r²SCAN+D3(BJ) predicts that HfZr2TiTe8 (P2/m) has a volumetric mass density of 6.647 g/cm³, an average nearest-neighbor distance ⟨d<sub>NN</sub>⟩ of 2.851 Å, a lattice constant a of 6.799 Å, a cell parameter along the b axis of 3.932 Å, a c-axis lattice parameter of 13.36 Å and a lattice angle β of the conventional cell of 90.06 °. SevenNet-l3i5 (machine-learned potential) predicts that ordered Ga<sub>0.4</sub>Al<sub>0.6</sub>N (No. 12) has a bulk modulus K of 241 GPa. RPA@r²SCAN gives Cs<sub>2</sub>TeO<sub>4</sub> (No. 139) (remark: doubtful: it includes the strain energy of another functional's geometry) a ΔE<sub>f</sub> of -1.50 eV per atom. PBEsol predicts that ordered MoIn<sub>0.5</sub>Ga<sub>0.5</sub>O<sub>4</sub> (No. 44) has a N(E) within ~0.4 eV of E<sub>F</sub> of 0.386 states/eV per atom, a spin polarization near the Fermi level of 37.24 % and a largest local spin magnetic moment μ<sub>spin</sub> of 0.945 μ_B. r2SCAN gives InLi<sub>2</sub>BS<sub>4</sub> (No. 39) a calculated band-gap energy of 2.66 eV. PBEsol predicts that Re (No. 194) has a volumetric mass density of 21.25 g/cm³, an average nearest-neighbor distance ⟨d<sub>NN</sub>⟩ of 2.728 Å, a lattice constant a of 2.752 Å, a c-axis lattice parameter of 8.871 Å and an average nearest-neighbor distance at the 12-coordinate Re site of 2.740 Å. As measured, Re (hcp, P63/mmc) has a density of 21.02 g/cm³ (293 K). r2SCAN gives Ga<sub>5</sub>N<sub>2</sub>P<sub>2</sub>As (No. 44) (-2% uniaxial strain along [010]) a volume per atom of 16.5 Å³ per atom. PBEsol predicts that MgZr2Pt4Zn (R-3m) (R-3m order with 50% unlike pairs) has a ΔE<sub>f</sub> of -0.84 eV per atom. r2SCAN predicts that intermetallic VZrInAl (No. 99) has a ΔE<sub>f</sub> of -0.20 eV per atom. SevenNet-0 (machine-learned potential) predicts that In<sub>2</sub>CdSiO<sub>6</sub> (No. 146) (R3 order with 62% unlike pairs) has a VRH shear modulus G of 66.06 GPa, an E<sub>Hill</sub> of 173.8 GPa, a highest Γ-point phonon frequency of the simulation cell of 698.3 1/cm, an energy difference ΔE with respect to the R-3 ordered configuration of -0.367 meV/atom, a ν (Hill average) of 0.316 and a polycrystalline longitudinal sound velocity of 6.083 km s⁻¹. PBEsol gives cesium scandium telluride (CsScTe<sub>2</sub>) (No. 194) (remark: doubtful) a static k value of 16.2. r2SCAN predicts that Mg2PbBe2Te5 (R3m) has a calculated band-gap energy of 0.86 eV.